Computed values

With HSE06 at r2SCAN's lattice, we obtain for the Si_Y–N_O pair in bixbyite Y2O3 (charge +2, C1 symmetry, local vibrational mode: the highest of 5, shared by the defect's Si and N) (remark: its lab check passed, but had no case like this) a harmonic vibrational wavenumber of 889 cm^-1.
With r2SCAN+rVV10, we obtain for the band of the twist of GeH2 bonded to two Ge (one mode per cell) at the reacting site after the step Ge2H6(g) → Ge2H5* + H* (at neighbouring atoms of two dimers in one row (bare Si and bare Ge)) on clean 2×1-reconstructed Si(001) surface (computational cell 2.4 nm² in area) (remark: the product may have lower forms) an ω_harm of 607 cm^-1 and a ν̃_harm with H replaced by ²H of 434 cm^-1.
Calculations on Ca-Ti codoped zincblende Al0.75Sc0.25N with 8.33% and 8.33% of the cations replaced, respectively (stress-free, Al28Sc12Ti4Ca4N48 SQS supercell, one configuration) with LDA (remark: the same calculation in HSE06 missed its lab check) yield a calculated bandgap energy (counting any defect levels) of 1.79 eV.
Calculations on the band of the O-H stretch of weakly hydrogen-bonded OH bonded to Si (the higher in wavenumber of 2 such; 2 modes per cell) at the reacting site before the step O-SiMe3* + Al2Me6 → O-Al2Me5* + SiMe4 (earlier: SiMe3(NMe2) binds at O-H and loses NMe2 as HNMe2) on α-cristobalite SiO2(101) with a single-silanol density of 4.9 nm⁻² (computational cell 1.6 nm² in area) with r2SCAN+rVV10 (remark: such values missed their lab check in r2SCAN+rVV10) yield a harmonic wave number of the lowest-energy mode in the band of 3743 cm^-1 and a highest harmonic frequency in the band of 3760 cm^-1.
With harmonic transition-state theory on optB88-vdW//rev-vdW-DF2, we obtain for the reaction Ru(C6H6)(chd)* → Ru(chd)* + C6H6* on Ru(10-11) (chd: 1,3-cyclohexadiene) (remark: the same calculation in rev-vdW-DF2 missed its lab check on barriers; an adsorbate's ring lies on the surface, and has nearly left its metal; the path may rise further; only an estimate, as no saddle converged; further bonds break past the saddle) a log₁₀(k_−1/s⁻¹), reverse step, per site with θ = 1 for each reacting adsorbate, T = 300 °C of -20.0.
Calculations on the S_P–P_In pair in InP (charge +1, C3v symmetry, local vibrational mode: the 6th highest of 6 found about its light atoms, 2-fold degenerate, in a phonon gap) with r²SCAN (remark: its lab check passed, but had no case like this; further local modes may be missing) yield a harmonic vibrational wavenumber of 185 cm^-1.
With RPBE//r2SCAN+rVV10, we obtain for the reaction NH2N(CH3)2(g) → NH2* + N(CH3)2* (dissociative adsorption; NH2 goes to the N rest atom and N(CH3)2 to the Al adatom) at an adatom and the nearest rest atom (bare Al and bare N) on clean (2×2)-reconstructed AlN(000-1) with aluminum adatoms (slab model with a 1.00 nm² lateral cell) (remark: r2SCAN+rVV10 missed its lab check on barriers; a state may be no true minimum) an activation energy of the reverse reaction of 1.62 eV.
Calculations on an O atom (bonded to 3 In; 2.29 Å from the defect) at an O vacancy with one H 2.9 Å away (charge -1; as H on metal; the missing O was bonded to 3 In and 1 Zn; the metals nearest to the vacant site are In at 1.9 Å, In at 2.1 Å, Zn at 2.2 Å, In at 2.2 Å and In at 3.6 Å) in amorphous mixed oxide of indium, gallium and zinc in the atomic proportions 4:1:1 with LAK on r2SCAN geometries (remark: such values missed their lab check; a learned potential made the glass; it may ionize in a larger cell; metals trap two of the electrons, and in HSE06 such forms are almost never as stable as charge +1) yield a nuclear quadrupole coupling constant C_Q of ¹⁷O of 3.37 MHz.
With RPBE//rev-vdW-DF2, we obtain for the reaction Cu(hfac)(cod)* → Cu(hfac)* + cod* on Al/Cu-terminated θ-CuAl2(101) (cod: 1,5-cyclooctadiene, hfac: hexafluoroacetylacetonate) (remark: it probably has a faster way to split) an activation energy (E_a) relative to the adsorbed reactant state of 0.28 eV and a TS energy vs. gas-phase reactant of 0.03 eV.
Calculations on interstitial H (charge -1; 1.1 Å into the β-Ga2O3 from the interface; nearest its centre are H at 0.0 Å, Ga at 1.6 Å and Ga at 2.1 Å) in a stack of a-SiO2/β-Ga2O3(-201) with PBEsol on HSE06 geometries (remark: atoms' shifts narrowly missed their lab check; one small model of the interface; includes a wider rearrangement of the stack; a lower structure may be missing) yield a defect-induced O 1s core-level binding energy shift (initial-state approximation, single atom at 2.8 Å from the defect centre, 3rd highest in value of 3 groups there) of -0.69 eV, an initial-state O 1s core-level shift (CLS) in binding energy due to the defect for a single atom at 2.8 Å from its centre (2nd highest in value of 3 inequivalent sites there) of -0.60 eV, an initial-state ΔBE(O 1s) due to the defect (single atom, highest ΔBE of 3 site types 2.8 Å from defect center) of -0.20 eV, a defect-induced initial-state O 1s binding-energy shift averaged over 2 atoms 2.9 Å from the defect center of -0.15 eV, a defect-induced O 1s BE shift in the initial-state approximation (one atom, 3.0 Å from the defect center) of -0.10 eV and a defect-induced O 1s BE shift in the initial-state approximation (one atom, 3.1 Å from the defect center) of -1.69 eV.
Calculations on Cl on O's site next to N on O's site in α-Al2O3 [R-3c] (charge +1, spin 1/2, about C1 symmetry, nucleus: N with 4 Al at 1.91 to 2.02 Å, part of the defect and with the most spin) with HSE yield an isotropic hyperfine parameter A_iso of ¹⁴N of 22.4 MHz, a ¹⁴N anisotropic hyperfine constant b (A∥ = a + 2b) of 38.7 MHz, a ¹⁴N quadrupole coupling constant e²qQ/h of 5.75 MHz, an asymmetry of the EFG tensor of 0.06, a Voronoi spin population of the atom of 0.814 electrons and a s-orbital spin population in the atom's PAW sphere of 0.019 electrons.
With HISS, we obtain for a regular Si-O bond near the interface of SiO2 on relaxed Si0.25Ge0.75(001) (0.4 Å into the Si0.25Ge0.75 from interface 1, total charge 0, reaction: Si-O + H2 → Si-H + H-O) (remark: one path at one site in one model; not checked against measurements) an IS energy referenced to the separated reactants, neutral site and gas-phase H2 of 0.13 eV and an energy at the top of the minimum-energy path relative to the unreacted neutral site and isolated H2 of 2.48 eV.
With r²SCAN, we obtain for a suspended (001)-oriented film, 0.57 nm in thickness, of TaP [No. 109] (asymmetric slab of 4 atomic layers, ordered Cl adlayer (9 atoms/nm²) on the Ta-terminated top surface, 300 K, transport along the lower-conductivity in-plane <100> direction) (remark: not checked against measurements; for the clean film: magnetic here, unlike the bulk, perhaps spuriously; for the clean film: functionals differ widely on its moments) a ballistic conductance relative to the clean film along the same crystal direction of 0.955.
Calculations on gaseous CrO2(NEtMe)2 (name: bis(ethylmethylamido)dioxochromium) with binary-encounter-Bethe (BEB) theory on G0W0 levels//ωB97X-D3(BJ) (remark: not checked against measurements) yield a peak value of the total electron ionisation cross-section Q_ion of 29.2 Å² and an electron energy E_max at peak ionization cross section of 80 eV.
With LAK on r2SCAN geometries, we obtain for an O atom (bonded to 3 Ga; 2.71 Å from the defect) at an O vacancy (charge 0; the missing O was bonded to 2 Ga and 1 Zn; nearest metals Ga at 1.4 Å, Ga at 1.7 Å, Zn at 2.3 Å, Ga at 3.1 Å and Ga at 3.1 Å) in amorphous gallium zinc oxide with an atomic Ga:Zn ratio of 2:1 (remark: such values missed their lab check; a learned potential made the glass) a nuclear quadrupole coupling constant C_Q of ¹⁷O of 4.27 MHz.
With PBEsol (partly with r2SCAN force constants) + T-matrix, we obtain for an Al_In center in InN (neutral charge state) (remark: not checked against measurements; the host's gap nearly or wholly closes in this functional) a lowest resonance frequency of phonon scattering from scattering phase shifts, sharp and broad resonances alike of 4.8 THz.
Calculations on a Zn atom (bonded to 4 O at 1.94 to 2.11 Å) in amorphous In-Ga-Zn oxide (In:Ga:Zn = 1:3:6) (defect-free, quenched sample 8) with r2SCAN with semicore states (remark: such values missed their lab check; a learned potential made the glass) yield a C_Q(⁶⁷Zn) of -25.7 MHz.
Calculations on the gas-phase protolysis Sc(N(CH3)2)3 + CH3OH → Sc(N(CH3)2)2(CH3O) + HN(CH3)2 with r2SCAN-D4//ωB97X-D3(BJ) (remark: the same calculation in ωB97M-V missed its lab check on transition metals' reaction enthalpies) yield an enthalpy of reaction at 298 K of -80.9 kJ mol⁻¹.
Calculations on the Sc_Si–Al_Si pair in 4H-SiC [No. 186] (4H polytype, charge -1, spin 1/2, on the hexagonal site of Si and the quasi-cubic site of Si, about Cs symmetry, nucleus: Si with 4 C at 1.87 to 1.89 Å, 4.5 Å from the atom with the most spin, mean of 2 alike) with PBEsol on HSE06 geometries yield a Voronoi spin population of the atom of 0.009 electrons.
Calculations on a Cd_Si center in β-Si3N4 (charge 0, spin 1, about Cs symmetry, nucleus: Si with 4 N at 1.71 to 1.73 Å, 1.73 Å from the atom with the most spin, mean of 3 alike) with DD-PBE0 on HSE06 geometries yield a Voronoi spin population of the atom of 0.001 electrons.
With GGA-PBEsol, we obtain for the band of the antisymmetric deformation of CH3 bonded to Si (mixed with the umbrella of CH3 bonded to N; 6 modes per cell) at the reacting site after the step SiMe3(NMe2) → SiMe3* + NMe2* on bare β-Ga2O3(010) (1.4 nm² cell) (remark: not checked against measurements; the product may have lower forms) an I_IR per cell (E ⊥ surface) of 7.3 km/mol.
Calculations on a shorted capacitor of polar (Pca21) Hf0.5Zr0.5O2 (001) between RuAl(110) electrodes (8 cation planes thick, ordered alloy, CsCl-type RuAl strained to fit the film, abrupt single-domain model, polarization counted from cubic fluorite, with 1/2 O added and 1/2 H added for each outermost cation at its top interface, polarized away from the top interface, at the interface that the polarization points away from) with r2SCAN+rVV10 (remark: not checked against measurements) yield a surface density of contacts between the film's Zr and the electrode's Al of 5.0 per nm², a shortest distance from a film zirconium atom to an electrode aluminum atom of 3.09 Å and an average Zr–Al contact length (Zr in the film, Al in the electrode) of 3.25 Å.
Calculations on the reaction cyclo[CCCHCH(O)CHCH]* → cyclo[CCCHCCH(O)CH]* + H* on Ir(100) with rev-vdW-DF2 (remark: this method missed its lab check) yield an activation energy (E_a) relative to the adsorbed reactant state of 1.40 eV.
With BEEF-vdW on rescaled rev-vdW-DF2 geometries, we obtain for inward O diffusion at Cu(111) (5.9 O/nm² (3/cell), weakest-bound adatom, surface → subsurface (≤ 2.15 Å deep), most stable site of each, rest on the surface) (remark: not checked against measurements; the saddle leads to a state with another adatom moved) an overall energy barrier without zero-point correction of 1.10 eV.